## C6H6 adsorbed on Si-terminated tetragonal WSi2(112) precovered with 14.5 Si per nm², 1.24 nm² cell
rev-vdW-DF2 results
remark: the layer rearranges into a lower form than its reference; an adsorbed state may be short-lived; the search may have missed a lower arrangement of the layer
shortest bond from adsorbate C to surface Si: 1.97 Å
longest C-C bond length within the adsorbate: 1.50 Å

## CH3CH(CH3)NCHCNC(CH3)CH3 adsorbed on Co/Si-terminated CoSi2(110)
rev-vdW-DF2 results
shortest bond from adsorbate C to surface Si: 2.02 Å
shortest bond from adsorbate N to surface Si: 1.81 Å
shortest bond from adsorbate C to surface Co: 1.93 Å
longest C-C bond length within the adsorbate: 1.53 Å
longest C-N bond length within the adsorbate: 1.48 Å